First-principles data

Calculations on MnP-type ZrTe (Pnma, No. 62) with PET-OMat-S (machine-learned potential) yield a formation energy of -0.89 eV/atom.

Calculations on the tetragonal BiCuSeO (100) surface (P4/nmm, No. 129) (7.8 Å film) with r²SCAN yield a surface energy of 0.48 J/m2.

Calculations on the PbFCl-type SrFBr (100) surface (8.3 Å film) with PET-OMat-S (machine-learned potential) yield a surface energy of 0.38 J/m2.

With HSE, we obtain for the neutral point defect Hf_{Ti} (site 2 of 2) in monoclinic ordered Hf0.25Zr0.25Ti0.5Se2 (Pm, No. 6) (24-atom cell) a calculated widest gap near the Fermi level of 1.171 eV and a calculated gap between filled and empty levels of 1.171 eV.

With r²SCAN, we obtain for a two-dimensional crystal of ZrSn2Se6 a hole mass (harmonic mean over directions) of 0.308 m_e.

Calculations on a neutral In vacancy in Sc2InN3 (C2/m) (24-atom cell) with GGA-PBE (remark: doubtful: the moment doesn't fit the electron count, so bands are partly filled on this k-mesh) yield a net spin moment of the cell of 0.830 μB and a largest spin moment on one atom of 0.159 μB.

With GGA-PBE, we obtain for orthorhombic IrNiSi2 (Pmn2_1, No. 31) a density of states within about 0.2 eV of the Fermi level of 0.180 states/eV per atom.

Calculations on the tetragonal RuIr (110) surface (P4/mmm, No. 123) (7.6 Å film) with r²SCAN yield a density of states within about 0.2 eV of the Fermi level of 1.083 states/eV per atom.